First-principles data

Crystal, Space group, System, Functional, Remark, Result
RbNiBr3, No. 194, -, r²SCAN, not the ground state, calculated largest gap near EF 1.762 eV; calculated ε(lowest unoccupied) − ε(highest occupied) 1.762 eV
La3BiO3, No. 12, "point defect S(O) (site 3 of 3), 16.7% S substitution", r2SCAN0, -, calculated largest gap near EF 1.667 eV; calculated ε(lowest unoccupied) − ε(highest occupied) 1.667 eV
Cu2ZnSnS4, No. 121, "point defect Ge(Zn), 1 out of 4", HSE06, -, calculated largest gap near EF 0.677 eV; calculated ε(lowest unoccupied) − ε(highest occupied) 0.677 eV
Sr7H12Br2, No. 174, "point defect I(Br) (15-fold site), 1 out of 6", CAM-B3LYP, -, calculated largest gap near EF 8.039 eV; calculated ε(lowest unoccupied) − ε(highest occupied) 8.039 eV
Cd6Se5Te, No. 25, -, HSE06, -, calculated largest gap near EF 1.212 eV; calculated ε(lowest unoccupied) − ε(highest occupied) 1.212 eV
VPO4F, P-1, -, HSE06, doubtful, calculated largest gap near EF 2.824 eV
Al8PAs6Sb, No. 25, "point defect Te(Sb), 1 out of 4", HSE06, -, calculated largest gap near EF 1.585 eV; calculated ε(lowest unoccupied) − ε(highest occupied) 0.000 eV
In2Ga3PAs4, No. 8, "neutral point defect V(As) (site 1 of 4), calculated in a cell of 30 atoms", HSE06, -, calculated largest gap near EF 0.628 eV; calculated ε(lowest unoccupied) − ε(highest occupied) 0.000 eV
Ga8TeSe4S3, P3m1, "neutral Se vacancy (site 2 of 4), 48-atom cell", DD-RSH-CAM, -, calculated largest gap near EF 0.563 eV; calculated ε(lowest unoccupied) − ε(highest occupied) 0.563 eV
Sc2MnTeO8, Cmmm, -, GW (G0W0@r2SCAN), -, calculated largest gap near EF 2.484 eV; calculated ε(lowest unoccupied) − ε(highest occupied) 2.484 eV
LaInO3, No. 194, "point defect Sr(La), 1 out of 6", DD-r2SCANH, "doubtful: the k-mesh, or the interpolation on it, may be too coarse", calculated largest gap near EF 3.664 eV; calculated ε(lowest unoccupied) − ε(highest occupied) 0.487 eV
PdSe6Cl2, No. 14, "point defect Sb(Se) (site 1 of 3), 1 out of 24", DD-r2SCANH, -, calculated largest gap near EF 1.537 eV; calculated ε(lowest unoccupied) − ε(highest occupied) 1.537 eV; total magnetic moment per cell 1 μ_B; maximum site-projected spin moment 0.369 μ_B